Computed values

RuPd2NiGe4 in Pm was studied in MACE-MPA-0 (machine-learned potential), where its Voigt–Reuss–Hill shear modulus equals 44.33 GPa and its Hill-averaged Young's modulus equals 118.8 GPa. Within Stillinger-Weber (force field), monoclinic Cd3Hg3S5Se in Cm is found to have a Voigt–Reuss–Hill shear modulus of 30.77 GPa and a Hill-averaged Young's modulus of 79.23 GPa.